Calculated properties

Task: estimate the PBE result for AsLa2Li2Sb3 (I4mm, tetragonal).
Answer: density 5.95 g/cm³, energy above competing phases 18 meV/atom, cohesive energy 3.78 eV/atom and states at Fermi level 0.18 per eV per atom